First-principles data

| compound | symmetry | method | result |
|---|---|---|---|
| CaCu₃Al₂Os₂O₁₂ | Pn-3, no. 201 | r²SCAN+U | mass density 7.30 g/cm^3 |
| V₃Si₄O₁₀F₂ | C2/m, no. 12 | r²SCAN+rVV10 | mass density 3.40 g/cm^3; formation energy ΔE_cp relative to the most competing phases 7 meV atom⁻¹; cohesive energy E_c 6.29 eV per atom |